gas-phase ion-pair formation e⁻ + TiCp(OH)3 → Ti(OH)3⁺ + Cp⁻ + e⁻; B2GP-PLYP-D3(BJ)//ωB97X-D3(BJ) (remark: not checked against measurements); thermodynamic threshold energy at 0 K 8.56 eV
amorphous multicomponent oxide with In, Ga and Zn cations in a mole ratio of 2:1:3, O atom (bonded to 1 In and 3 Zn; 3.97 Å from the defect) at an O vacancy holding one H (charge +1; as H on metal; the missing O was bonded to 2 In and 2 Zn; nearest metals In at 1.9 Å, Zn at 1.9 Å, In at 2.4 Å, Zn at 2.4 Å and Zn at 3.7 Å); r²SCAN (remark: such values missed their lab check; a learned potential made the glass); C_Q (e²qQ/h) of ¹⁷O -1.76 MHz; asymmetry parameter of the nuclear quadrupole interaction 0.81
diniobium carbide (Nb2C) in P-3m1, no. 164, crystal structure from r2SCAN; r²SCAN (remark: the lattice has imaginary phonons at 295 K in one or more functionals); average Fermi velocity 5.04 ×10⁵ m/s
silicon (100) surface (2×1) whose dimers each carry one hydrogen atom and one OH group, with all the groups on the same side of the row, O atom (in O3Ru; bonded to Ru, and to Si of the surface; accepting an H bond from O) of reacted RuO4 (split into O2Ru (on Si) and 2 × O (on Si)), adsorbate coverage of 0.85 per nm²; PBEsol ΔSCF on r²SCAN+rVV10 geometries (remark: its lab check passed, but had no case like this; other products may be lower; less sure, as electrons probably drifted into a level that the hole pulls down); O 1s binding energy (referenced to the vacuum level of the adsorbate-free surface, calibrated to one measured line) 534.63 eV
iPrCpH adsorbed on α-cristobalite SiO2(101) with 4.9 single silanols per nm², molecular adsorbate, areal density 0.61 nm⁻²; RPBE-D3//r²SCAN+rVV10 (remark: the same calculation in r2SCAN+rVV10 missed its lab check); E_ads (negative for stable adsorption) -0.74 eV
the reaction CH3CH(CH)CH3* → CH3CH(C)CH3* + H* on Al-terminated γ-TiAl(110); optB88-vdW//rev-vdW-DF2 (remark: not checked against measurements); Δ_rE for separately adsorbed species -0.44 eV
diamond (carbon), F at a substitutional site (FC), total magnetic moment 2 μB for q = -1 and 1 μB for q = -2; r²SCAN (remark: one charge would lose its carrier to a band; the carrier changes its orbital on the way; such barriers missed their lab check, and real ones can be far lower); classical barrier to electron trapping by the defect in charge state -1, from configuration-coordinate curves 0.26 eV; E_b (Marcus), electron capture, q = -1 0.26 eV
gas-phase dissociation CH2=C=O⁻ → CHCO + H⁻, parent molecule: ketene; ωB97M-V//ωB97X-D3(BJ) (remark: not checked against measurements; the ion is at best metastable); dissociation energy (T = 0 K) 3.40 eV
the aqueous cleavage of the Si-O bond of SiF3-OSiH3 (a cluster model of SiO2) by water (helped by ethylenediamine), 3 further explicit waters, etchant at 1 mol/L, a second alternative to the lowest path found, associative path; LC-ωPBE-D3(BJ)/SMD//B3LYP-D4 (remark: this method missed its lab check; rough, as a constrained structure stands in for a saddle); free energy of activation ΔG_act (25 °C, max. rise from reactants or any prior minimum) 55.1 kJ/mol
porous organosilicate glass (SiCOH) with a CH3:Si ratio of 2:3 (Si27C18O45H54 model), 5 cells, 144 atoms per cell; r²SCAN+rVV10 (remark: the glass is a bond-switching model); density 1.32 g/cm³
gaseous Ge(OH)(dmamp), name: (1-dimethylamino-2-methyl-2-propoxo)(hydroxo)germanium; PBE0-D3(BJ)//ωB97X-D3(BJ) (remark: not checked against measurements; the ion is at best metastable; a dipole-bound anion wouldn't show in this basis); adiabatic electron affinity including structural rearrangement of the anion -0.25 eV
arsenic–lutetium neutral-atom pair in isolation, lowest-lying state found, measured from the free-atom dissociation limit; scalar-relativistic Hartree-Fock (remark: not checked against measurements); energy relative to the separated atoms at R = 0.8 Å 476.0 eV; energy relative to the separated atoms at R = 0.9 Å 293.1 eV; energy relative to the separated atoms at R = 1 Å 186.0 eV; energy relative to the separated atoms at R = 1.1 Å 119.6 eV; energy relative to the separated atoms at R = 1.2 Å 77.84 eV; energy relative to the separated atoms at R = 1.3 Å 51.39 eV
gas-phase dissociation W(O)Me2⁺ → W(O)Me + CH3⁺; ωB97M-V//ωB97X-D3(BJ) (remark: not checked against measurements); dissociation energy (T = 0 K) 5.65 eV
the gas-phase reaction Co(Me-amd)2 → CoH(Me-amd) + CH3NC(CH3)NCH2, Me-amd: N,N'-dimethylacetamidinate; ωB97M-V (remark: this method missed its lab check on main-group barriers; the saddle lies below the separated products; a ground state's spin is unsure; a bond opens before this saddle, over an unknown barrier); enthalpy of activation at 298 K for a single step 165.0 kJ/mol; ΔS‡(298 K, 1 bar), single step -16 J/(mol K)
am-InGaZnO4, Ga atom (bonded to 4 O; 3.92 Å from the defect) at an O vacancy holding two H (charge 0; as two H on metals; the missing O was bonded to 3 In and 1 Zn; nearest metals In at 2.1 Å, In at 2.3 Å, Zn at 2.3 Å, In at 2.4 Å and Zn at 2.9 Å); r²SCAN (remark: not checked against measurements; a learned potential made the glass; includes a lasting rearrangement of the glass; with the core hole its sign may differ); Ga 1s binding energy shift in the initial-state approximation, relative to the Ga mean in the pristine film 0.00 eV; Ga 1s binding energy shift in the initial-state approximation, relative to the same atom without the defect 0.02 eV
[Cu(NO3)(H2O)5]⁺(aq), octahedral, doublet, ligand bound by 1 O; ligand, in any protonation state: nitrate; ωB97M-V/SMD//B3LYP-D4 with 12 explicit outer waters; intrinsic atomic orbital charge summed over the explicit outer waters 0.40 e
OH-terminated amorphous Al2O3 (7.2 OH nm⁻²), reaction [C4H12NSi]* + Mo(cht)(CO)3 → [C4H12NSi]Mo(cht)(CO)2* + CO (Mo(cht)(CO)3 = tricarbonyl(cycloheptatriene)molybdenum) at a full inhibitor layer of bis(dimethylamino)dimethylsilane (bound by SiMe2(NMe2)2 + H* → SiC4H12N* + C2H7N; 1.8 per nm²), supercell area 1.11 nm², p_gas = 10 Pa; transition-state theory on optB88-vdW//r²SCAN+rVV10 (remark: not checked against measurements; a spectator ligand has slipped on or left its metal; an unconfirmed saddle; one patch of a glass that a learned potential made; the slab has a lower form; with estimated vibrations); Arrhenius activation energy of the reaction from the adsorbed state at 250 °C 1.79 eV; log10(k/s⁻¹) from the adsorbed state at 250 °C -5.4; log k_b (base 10, backward reaction, s⁻¹) at 250 °C 10.2; log10 of the reaction probability at 250 °C -16.2
indium zinc oxide (amorphous, 5 In per 1 Zn), O atom (bonded to 3 In and 1 Zn; 2.79 Å from the defect) at an O vacancy (charge +2; the missing O was bonded to 3 In and 1 Zn; nearest metals Zn at 2.5 Å, In at 2.6 Å, In at 2.7 Å, In at 2.7 Å and In at 3.0 Å); HSE06 on r²SCAN geometries (remark: such values missed their lab check; a learned potential made the glass; the sign means little, as η is near 1); C_Q (e²qQ/h) of ¹⁷O -1.22 MHz
reactant complex for gas-phase oxidative addition of CH3OH to MoCl4 to give MoH(CH3O)Cl4, triplet state; PBE0-D3(BJ)//ωB97X-D3(BJ) (remark: not checked against measurements); enthalpy relative to the separated reactants at 298 K -70.3 kJ/mol
a free-standing (100) film of 6 cation layers cut from brookite (Pbca) TiO2, indexed on a 9.2 × 5.4 × 5.1 Å cell, with 1 H2O taken up on each face per 28 Å² cell; PBEsol on r²SCAN+rVV10 geometries (remark: not checked against measurements; sensitive to the arrangement of H); magnitude of the vacuum-level step across the film 0.00 eV
Al(CH3)ClF(ads) → Al(CH3)F(ads) + Cl(ads) on Al-terminated Al3Ti(110); rev-vdW-DF2; stretched Al-Cl bond length in the TS geometry (bond breaking) 3.14 angstrom; magnitude of the TS imaginary frequency with the slab atoms held fixed 68 cm-1; net Bader charge of the adsorbate at the transition state -1.28 e; zero-point vibrational energy correction to the forward reaction barrier -0.01 eV
Ni(CH3NC(CH3)NCH2)(Me-amd) adsorbed on Al/Ni-terminated NiAl(110), Me-amd: N,N'-dimethylacetamidinate; rev-vdW-DF2; d(Ni–C) in the adsorbate 2.02 angstrom; r_max(C–C), adsorbate-internal bonds 1.51 angstrom; d(Ni–N) in the adsorbate 1.94 angstrom
adsorbate-free Au(111) surface, ordered monolayer of the thiol C2H6S (R-SH → RS* + ½ H2, R = ethyl), coverage 4.58 molecules nm⁻², 1 per surface cell; rev-vdW-DF2 (remark: not checked against measurements; without the herringbone reconstruction); WF of the uncoated surface 5.44 eV
aqueous cleavage of the Si-O bond of Si(OH)3-OPO(OH)2 (a cluster model of phosphosilicate glass) by HF with H3O⁺, explicit solvation by 3 extra waters, 1 molar etchant in preassociated form, associative channel; ωB97M-V/SMD//B3LYP-D4 (remark: this method missed its lab check; the change with temperature is unreliable); free energy of activation ΔG_act (80 °C, max. rise from reactants or any prior minimum) 43.9 kJ/mol; log10 of the pseudo-first-order Eyring rate constant per bond in s⁻¹ at 80 °C and 1 mol/L preassociated etchant 6.4
amorphous multicomponent oxide with In, Ga and Zn cations in a mole ratio of 2:1:1, In atom (neighbours O at 2.06, 2.07, 2.09, 2.15 and 2.19 Å; nearest metal In at 3.08 Å; 4.14 Å from the defect) at an O vacancy holding one H (charge 0; as H on metal; the missing O was bonded to 1 In, 1 Ga and 1 Zn; nearest metals Zn at 2.0 Å, Ga at 2.2 Å, In at 2.2 Å, Ga at 3.0 Å and Zn at 3.5 Å); HSE06 on r²SCAN geometries (remark: a learned potential made the glass; the structure isn't a minimum in HSE06; it may ionize in a larger cell; this form is never the stable one in HSE06); local s spin magnetization inside the PAW sphere 0.002 electrons; n_p↑ − n_p↓ within the atomic PAW sphere 0.002 electrons; atomic d spin population ρ_d within the PAW radius 0.001 electrons
atomistic model 3 of SiO2 on the (001) surface of silicon, Si atom (bonded to 4 O at 1.60 to 1.65 Å; 4.8 Å from the defect's centre; 3.0 Å into the amorphous SiO2 from the interface) at interstitial H (charge +1; 4.8 Å into the amorphous SiO2 from the interface) in a stack; PBEsol ΔSCF on HSE06 geometries (remark: atoms' shifts narrowly missed their lab check; one small model of the interface; the frozen core made Si's shifts 12% too large in test molecules; includes this model's interface dipole); Si 2p core-level binding-energy shift ΔE_B from the average peak position inside the pristine silicon 4.20 eV; initial-state term of the Si 2p XPS chemical shift, measured from the mean peak position within the Si layer of the defect-free model 2.08 eV; Si 2p BE shift due to core-hole screening, relative to the mean line inside the Si in the absence of the defect 2.12 eV
an extra In atom in hydrogenated amorphous silicon carbonitride (SiCN:H) with 39% H, Fermi level at mid-gap; DD-PBE0 on r²SCAN geometries (remark: not checked against measurements; the glass is a bond-switching model); charge state with the lowest formation energy 1 e
host Zn-O bond close to the interface of an amorphous Al2O3 film on amorphous InGaZn4O7, 0.1 Å into the amorphous InGaZn4O7 from interface 2, total charge 0, reaction: Zn-O + H2 → Zn-H + H-O; r²SCAN (remark: one path at one site in one model; only H's modes are counted; not checked against measurements); zero-point energy contribution to the forward reaction barrier for hydrogen (¹H) -0.048 eV; forward-barrier shift from zero-point motion with deuterium -0.034 eV; zero-point correction to the reverse barrier with hydrogen -0.104 eV; ZPVE correction to the reverse reaction barrier with D -0.073 eV; zero-point energy contribution to ΔE of reaction, with hydrogen 0.056 eV; zero-point energy contribution to ΔE of reaction, with deuterium 0.039 eV
gas-phase dissociative ionization e⁻ + GeH2(py) → GeH(py) + H⁺ + 2 e⁻, py: pyridine; B2GP-PLYP-D3(BJ)//ωB97X-D3(BJ) (remark: not checked against measurements); thermodynamic threshold energy at 0 K 16.43 eV
*CH3N → *CH2N + *H over Ru(10-11); harmonic transition-state theory on rev-vdW-DF2 (remark: this method missed its lab check on barriers); lg(k_fwd/s⁻¹) at 200 °C 6.3; lg(k_fwd/s⁻¹) at 300 °C 7.4; lg(k_fwd/s⁻¹) at 400 °C 8.2; log10 of the reverse rate coefficient in s⁻¹ per surface site at 300 °C, for unit coverages of the reacting species 6.8
organosilicate glass (SiCOH) with CH2 as a quarter of its bridges (modelled as Si32C16O48H32), one CH4 molecule; transition-state theory on r²SCAN+rVV10 (remark: not checked against measurements; the glass is a bond-switching model; uncertain by an order of magnitude or more; a real film may be far more permeable; in some cells one of the path's saddles is unconfirmed, so the barrier may be too low); lg P at 25 °C (permeability P in mol/(m·s·Pa), dilute permeant, median over 5 cells) -30.1; lg P at 200 °C (permeability P in mol/(m·s·Pa), dilute permeant, median over 5 cells) -24.4; lg P at 400 °C (permeability P in mol/(m·s·Pa), dilute permeant, median over 5 cells) -21.4
Cl-loss channel forming Au(N2)⁻ in DEA to gaseous AuCl(N2); ωB97M-V//ωB97X-D3(BJ) (remark: not checked against measurements; unsure, as CCSD(T) disagrees); thermodynamic threshold energy at 0 K 2.14 eV